Computed values

c-BN, biaxially strained by -2% in the (001) plane / non-SCC DFTB (tight binding) / electron effective mass m*: 0.52 m_0
wurtzite CdSe (P63mc) / WC / electron effective mass m*: 0.05 m_0 [experimental value: electron mass 0.13 m_e (at Γ)]
ordered Sc0.5In0.5N (R3m, #160) / revPBE / electron effective mass m*: 0.21 m_0
ScYN2 (P4/nmm) / r²SCAN (remark: doubtful) / electron effective mass m*: 0.23 m_0
AgScSe2 (P-3m1, #164), biaxially strained by +1.5% in the (0001) plane / LDA / electron effective mass m*: 0.49 m_0
3C-CSi / r²SCAN / electron effective mass m*: 0.29 m_0 [experimental value: electron mass 0.32 m_e (3C, conductivity)]
Al2BInN4 (P-42m, #111), +2% axial strain in the [001] direction / GGA-PBEsol / electron effective mass m*: 0.27 m_0
Al2BGaN4 (I-42m, #121), (100)-plane biaxial strain: +1.6%, cell clamped out of plane / rVV10 / electron effective mass m*: 0.45 m_0
ordered MgS0.5Te0.5 (P-4m2, #115) / r2SCAN+rVV10 / electron effective mass m*: 0.29 m_0
AsMgNa (P4/nmm, #129), biaxially strained by -2% in the (001) plane / GGA-PBEsol / electron effective mass m*: 0.11 m_0
K2PdBr4 (P4/mmm), +3% uniaxial strain along [001], other dimensions held / GGA-PBEsol / electron effective mass m*: 0.74 m_0
NaN3 (R-3m), at 5 GPa / LDA / electron effective mass m*: 1.40 m_0
ordered Sc0.5Al0.5N (P4/mmm, #123), +2.4% axial strain in the [110] direction / GGA-PBEsol / electron effective mass m*: 0.22 m_0
ordered In0.5Ga0.5N (P3m1, #156), biaxially strained by -1.2% in the (0001) plane / GLLB-SC / electron effective mass m*: 0.10 m_0
SrGaGeH (P3m1) / GGA-PBE / electron effective mass m*: 0.03 m_0
cubic BAs (F-43m), +3% biaxial strain in the (001) plane / revPBE / electron effective mass m*: 0.31 m_0